* CoSn-type RhPb(10-10) slab: r²SCAN+rVV10 E_surf 1.3 J m-2
* rhombohedral Cu6Ge(0001) slab [R-3m, No. 166]: r2SCAN E_surf 1.4 J m-2
* hexagonal ScHfMo3C5(10-12) slab [P6_3mc, No. 186]: r2SCAN E_surf 2.6 J m-2
* monoclinic NbV2O6(101) slab [P2_1, No. 4]: r2SCAN E_surf 1.1 J m-2
* SrTa2O6 [R32], (01-15) surface: r2SCAN E_surf 1.0 J m-2
* tetragonal NiAg6Al2(107) slab [I4/mmm, No. 139], spin-unpolarized: r2SCAN E_surf 1.1 J m-2
* monoclinic BaCa7Mn15BeP16(111) slab [Cm, No. 8]: r2SCAN (remark: may be polar) E_surf 1.0 J m-2
* CaNiGe3 [Pm-3n], (111) surface, no spin: r2SCAN E_surf 0.7 J m-2
* cubic V3Co4Be7Si(110) slab [Fm-3m, No. 225]: r2SCAN E_surf 2.8 J m-2
* La2(CN2)3 [C2/m], (100) surface: r2SCAN E_surf 0.4 J m-2
* rhombohedral Ba3ZnO4(10-14) slab [R-3c, No. 167]: r2SCAN E_surf 0.7 J m-2
* RePt [P-6m2], (0001) surface: r2SCAN E_surf 2.5 J m-2
* monoclinic Fe3Ga2(100) slab [C2/m, No. 12]: r2SCAN E_surf 1.6 J m-2
* orthorhombic Sr2Bi2O7(100) slab [Imma, No. 74]: r2SCAN E_surf 1.1 J m-2
* tetragonal VZn(001) slab [P4/nmm, No. 129]: r2SCAN E_surf 1.3 J m-2
* cubic ScNiPt6(110) slab [Fm-3m, No. 225]: r2SCAN E_surf 2.0 J m-2